DFT results

formula & space group & theory & result \\
\hline
BiNSe$_2$Th & No. 129 & r2SCAN+rVV10 & Th 5f orbital occupancy per atom 0.7; band center ε_5f − E$_{VBM}$ of occupied Th states -1.34 eV; N 2p orbital occupancy per atom 3.8; band center ε_2p − E$_{VBM}$ of occupied N states -1.66 eV; Se 4p orbital occupancy per atom 4.6; band center ε_4p − E$_{VBM}$ of occupied Se states -2.39 eV \\
ScMgZrZn & F-43m & r2SCAN meta-GGA & Sc 3d orbital occupancy per atom 2.1; normalized first moment of the occupied Sc 3d projected density of states about E$_F$ -1.25 eV; Zr 4d orbital occupancy per atom 3.7; normalized first moment of the occupied Zr 4d projected density of states about E$_F$ -1.41 eV; Zn 3d orbital occupancy per atom 9.9; normalized first moment of the occupied Zn 3d projected density of states about E$_F$ -6.95 eV \\
Rb2SrPbBr6 & P21/c & r2SCAN+rVV10 & Rb 4p orbital occupancy per atom 6.0; band center ε_4p − E$_{VBM}$ of occupied Rb states -9.25 eV; Pb 6s orbital occupancy per atom 2.0; band center ε_6s − E$_{VBM}$ of occupied Pb states -6.07 eV; Pb 6p orbital occupancy per atom 1.4; Br 4p orbital occupancy per atom 5.7 \\
AuSnNb2S4 & P-3m1 & r2SCAN meta-GGA & Au 5d orbital occupancy per atom 9.6; normalized first moment of the occupied Au 5d projected density of states about E$_F$ -3.95 eV; Sn 5s orbital occupancy per atom 1.7; normalized first moment of the occupied Sn 5s projected density of states about E$_F$ -6.59 eV; Sn 5p orbital occupancy per atom 2.1; normalized first moment of the occupied Sn 5p projected density of states about E$_F$ -3.55 eV \\